[r2SCAN] Σ13 (111) twist grain boundary in fcc Rh: radius of the largest interstitial hole, to the nearest nucleus = 1.96 Å
[PBEsol on rescaled r²SCAN geometries] MoSi2 (I4/mmm, no. 139), free-standing 1.36 nm thick (110) film, 6 ML thick (remark: not checked against measurements): excess energy over the bulk crystal (0 K) = 0.299 eV/atom, excess energy per nominal surface area (0 K) = 2.45 J/m²
[r²SCAN-D4//ωB97X-D3(BJ)] gas-phase dissociative ionization e⁻ + MnMe(CO) → MnMe + CO⁺ + 2 e⁻ (remark: not checked against measurements; a structure keeps a stray imaginary mode; a ground state's spin is unsure): thermochemical threshold energy at 0 K = 15.00 eV
[r²SCAN+rVV10] O* on clean Nb(110), θ = 0.81 nm⁻² (remark: this method missed its lab check): adsorption energy (negative if bound) = -7.99 eV, adsorption energy (against half a free O2 molecule) = -5.16 eV
[HISS] missing O atom near the interface of amorphous HfO2 with amorphous InGaZn4O7, at a depth of 5.4 Å in amorphous HfO2 from interface 1, 3-fold coordinated by Hf, E_F = E_VBM of a-InGaZn4O7, relative to molecular O2 (remark: one site in one model; not checked against measurements): formation energy (charge +1) = 3.13 eV, formation energy (charge 0) = 7.20 eV
[HISS] an O vacancy in amorphous In-Zn oxide (In:Zn = 1:1), 162-atom sample no. 3, Fermi level at the conduction band minimum, against ½O2 (remark: a learned potential made the glass; not checked against measurements; the highest saddle's energy is only estimated): lowest formation energy plus long-range migration barrier (charge +2) = 3.22 eV
[r²SCAN + T-matrix and Boltzmann transport] rock-salt MgO, Pb-for-Mg substitution, charge q = 0, n_def = 1×10²⁰ cm⁻³ (remark: this method missed its lab check): lattice thermal conductivity at 300 K (free paths limited by boundaries to 20 nm) = 15.6 W/(m K), lattice thermal conductivity at 300 K (free paths limited by boundaries to 100 nm) = 22.8 W/(m K), lattice thermal conductivity at 300 K (free paths limited by boundaries to 1000 nm) = 28.2 W/(m K)
[HSE06] substitutional nitrogen impurity (N_O) in an amorphous oxide of Ga and Zn in the atomic ratio 2:1, O site, d(Ga–O) = 1.82, 1.84 Å and d(Zn–O) = 1.95 Å in the defect-free cell (remark: a learned potential made the glass; not checked against measurements, and a related check on crystals missed; one site in one model): reaction energy of filling the O vacancy (negative if favourable) (from ½N2, charge 0 when empty and -1 when filled, Fermi level at the conduction band minimum) = -0.19 eV, reaction energy of filling the O vacancy (negative if favourable) (from ½N2, charge +2 when empty and -1 when filled, Fermi level at the conduction band minimum) = -1.35 eV